First-principles data

HoCu2In (Fm-3m)
functional: r2SCAN
bulk modulus: 98 GPa

SrNbO3 (R-3c)
functional: r2SCAN
minimum niobium–oxygen bond distance d_min: 2.02 Å
minimum strontium–oxygen bond distance d_min: 2.66 Å

NaPH2Se2 (C2/m)
functional: r2SCAN+rVV10
hole effective mass along b: 0.44 m₀
hole mass 6° off the c-axis: 3.0 m₀
hole effective mass at 6° from the normal to the bc plane: 7.2 m₀

KMnIrP2 (I-4m2)
functional: r2SCAN
E_f: -0.7 eV/atom